| crystal | space group | theory | sizes of spin moments (with spin-orbit coupling, Tc) [μB] |
|---|---|---|---|
| SnTc(PO₄)₂ | C2/m | r2SCAN meta-GGA | 1.67 |